compound; symmetry; method; result
Fe7Rh; Im-3m; r²SCAN; "average QTAIM charge of Fe 0.13 e; average QTAIM charge of Rh -0.91 e"
In2FeLa; Cmcm, no. 63; r²SCAN; "first-neighbor distance r(Fe–In) 2.77 Å; first-neighbor distance r(La–Fe) 3.14 Å"
ordered Cs0.5Rb1.5ZnPb; Pm, no. 6; r²SCAN; "n(Pb 6s) per atom summed over filled states 1.8; lead 6s band centre (filled states only, valence band top at zero) -8.04 eV; n(Pb 6p) per atom summed over filled states 4.0; lead 6p band centre (filled states only, valence band top at zero) -1.05 eV"
BaCa2MoN4; Pmn21; HSE06; "calculated Eg^dir 3.53 eV; bandgap calculated with spin–orbit coupling (SOC) 3.52 eV"